1. hexagonal In3IrSr2 in P63/mmc, No. 194: r2SCAN avg. Bader charge (Sr) 1.30 e, avg. Bader charge (Ir) -1.55 e, avg. Bader charge (In) -0.35 e